Computed values

Task: estimate the transition-state theory on optB88-vdW//r2SCAN+rVV10 result for the reaction Mo(PhEt)2 → C16H19Mo* + H* (by C-H scission, on the surface's metal atoms; Mo(PhEt)2 = bis(ethylbenzene)molybdenum) at a full inhibitor layer of butylphosphonic acid (bound by BuPO3H2 → PC4H10O3* + ½ H2; 5.6 per nm²), less one molecule per cell, on clean TiN(100) surface (A = 1.78 nm², P = 10 Pa) (remark: not checked against measurements; from a constrained structure, not a true saddle; with estimated vibrations).
Answer: log10 of the reaction probability per collision (250 °C) -29.7

Q: What does transition-state theory on ωB97M-V//r2SCAN+rVV10 give for the reaction O-H* + BCl3 → O-BCl2* + HCl on a-Si₂N₂O with NH₂, OH and NH surface densities of 1.7, 3.4 and 3.4 nm⁻² (A = 1.18 nm², P = 10 Pa) (remark: r2SCAN+rVV10 missed its lab check on sticking probabilities; a lower path may exist; a proton moves first, over the path's highest saddle; its edge-sharing tetrahedra may be unusually reactive; one patch of a glass that a learned potential made; the slab has a lower form)?
A: The log10 of the reaction probability per collision (250 °C) is 0.0.

Task: estimate the transition-state theory with Eckart tunneling on ωB97M-V//ωB97X-D3(BJ) result for the gas-phase abstraction Ir(EtCp)(chd) + OH → Ir(cyclo[CH2CHCHCHCHCH])(EtCp) + H2O (chd: 1,3-cyclohexadiene) (remark: not checked against measurements; part of the path wasn't followed, so the barrier may be higher; overstated, as the saddle lies below the reactants).
Answer: log10 of the reaction probability per collision (100 °C, high-pressure limit) -0.6, log10 of the reaction probability per collision (200 °C, high-pressure limit) -1.2, log10 of the reaction probability per collision (300 °C, high-pressure limit) -1.7 and log10 of the reaction probability per collision (400 °C, high-pressure limit) -2.0

Q: What does transition-state theory with Eckart tunneling on ωB97M-V//ωB97X-D3(BJ) give for the formation of RhOCl(CO)₂ and N₂ from RhCl(CO)₂ and N₂O by gas-phase O-atom transfer (remark: this method missed its lab check on rates; needs a change of spin, so may be far slower)?
A: The log10 of the reaction probability per collision (100 °C, singlet path, high-pressure limit) is -19.3, the log10 of the reaction probability per collision (200 °C, singlet path, high-pressure limit) is -16.0, the log10 of the reaction probability per collision (300 °C, singlet path, high-pressure limit) is -13.9 and the log10 of the reaction probability per collision (400 °C, singlet path, high-pressure limit) is -12.3.

Q: What does transition-state theory on optB88-vdW//r2SCAN+rVV10 give for the reaction [C5H7O2]* + Mo(PhEt)2 → [C5H7O2]Mo(PhEt)* + PhEt (Mo(PhEt)2 = bis(ethylbenzene)molybdenum) at a full inhibitor layer of acetylacetone (enol) (bound by Hacac + NH2* → C5H7O2* + NH3; 3.4 per nm²), less one molecule per cell, on amorphous Si3N4 with 4.3 NH2 and 4.3 NH per nm² (1.16 nm² cell, gas at 10 Pa) (remark: not checked against measurements; from a constrained structure, not a true saddle; its edge-sharing tetrahedra may be unusually reactive; one patch of a glass that a learned potential made; the slab has a lower form; the top may be a constrained point on the way into the layer; with estimated vibrations)?
A: The log10 of the reaction probability per collision (250 °C) is -8.9.

Q: What does transition-state theory with Eckart tunneling on ωB97M-V//ωB97X-D3(BJ) give for AlH(CH₃)₂ + Si₂H₆ → Al(SiH₃)(CH₃)₂ + SiH₄ (silylation, gas phase) (remark: not checked against measurements)?
A: The log10 of the reaction probability per collision (100 °C, high-pressure limit) is -15.1, the log10 of the reaction probability per collision (200 °C, high-pressure limit) is -13.0, the log10 of the reaction probability per collision (300 °C, high-pressure limit) is -11.6 and the log10 of the reaction probability per collision (400 °C, high-pressure limit) is -10.7.

Q: What does transition-state theory on rev-vdW-DF2//r2SCAN+rVV10 give for the reaction O-H* + Hf(NMe2)4 → O-Hf(NMe2)3* + HNMe2 (Hf(NMe2)4 = tetrakis(dimethylamido)hafnium) on SiOCH, modeled as methylated amorphous SiO₂ with 2.8 Si-CH₃ and 1.4 OH per nm² (A = 1.45 nm², P = 10 Pa) (remark: this method missed its lab check on sticking probabilities; an upper limit; no saddle was found; one patch of a glass that a learned potential made; the slab may have a lower form)?
A: The log10 of the reaction probability per collision (250 °C) is 0.0.

Q: What does transition-state theory on r2SCAN+rVV10 give for the reaction Mo(C6H6)2 → C12H11Mo* + H* (by C-H scission) at a full inhibitor layer of (dimethylamino)trimethylsilane (bound by SiMe3(NMe2) → SiC5H14N* + ½ H2; 2.0 per nm²) on clean tungsten (110) surface (A = 1.48 nm², P = 10 Pa) (remark: not checked against measurements; a structure isn't fully relaxed; the inhibitors move aside, over an unknown barrier; with estimated vibrations)?
A: The log10 of the reaction probability per collision (250 °C) is -12.4.

Task: estimate the transition-state theory on HSE06-D3(BJ)//r2SCAN+rVV10 result for the reaction [C6H6N]* + MoCl5 → Cl* + [C6H6N]MoCl4 at a full inhibitor layer of aniline (bound by aniline + OH* → C6H6N* + H2O; 4.5 per nm²) on amorphous Al2O3 with 7.2 OH per nm² (1.11 nm² cell, gas at 10 Pa) (remark: not checked against measurements; a higher saddle may lie on the way; from a constrained structure, not a true saddle; one patch of a glass that a learned potential made; the constraint may raise the top; the slab has a lower form; with estimated vibrations).
Answer: log10 of the reaction probability per collision (400 °C) -20.0

Task: estimate the transition-state theory with Eckart tunneling on ωB97M-V//ωB97X-D3(BJ) result for the gas-phase addition Ta((CH3)3CN)(N(CH3)2)3 + SiH4 → TaH(SiH3NC(CH3)3)(N(CH3)2)3 (remark: not checked against measurements; may be far slower at low pressure).
Answer: log10 of the reaction probability per collision (100 °C, high-pressure limit) -11.7, log10 of the reaction probability per collision (200 °C, high-pressure limit) -10.3, log10 of the reaction probability per collision (300 °C, high-pressure limit) -9.3 and log10 of the reaction probability per collision (400 °C, high-pressure limit) -8.6

Task: estimate the transition-state theory on ωB97M-V//r2SCAN+rVV10 result for the reaction O-H* + Hf(NMe2)4 → O-Hf(NMe2)3* + HNMe2 (Hf(NMe2)4 = tetrakis(dimethylamido)hafnium) at a full inhibitor layer of ethanol (bound by EtOH + OH* → C2H5O* + H2O; 4.7 per nm²), less one molecule per cell, on amorphous Ta2O5 with 4.7 OH per nm² (1.27 nm² cell, gas at 10 Pa) (remark: not checked against measurements; an upper limit; one patch of a glass that a learned potential made; the slab has a lower form; with estimated vibrations).
Answer: log10 of the reaction probability per collision (250 °C) 0.0

Task: estimate the transition-state theory with Eckart tunneling on ωB97M-V//ωB97X-D3(BJ) result for the gas-phase reaction WCl5 + Si(OH)(CH3)(OSiH3)2 → W(OSi(CH3)(OSiH3)2)Cl4 + HCl (second reactant: a molecular model of a silanol beside a methyl; surface modeled: a low-k organosilicate) (remark: not checked against measurements; overstated, as the saddle lies below the reactants; strong spin-orbit coupling is left out).
Answer: log10 of the reaction probability per collision (100 °C, high-pressure limit) -4.4, log10 of the reaction probability per collision (200 °C, high-pressure limit) -5.0, log10 of the reaction probability per collision (300 °C, high-pressure limit) -5.3 and log10 of the reaction probability per collision (400 °C, high-pressure limit) -5.6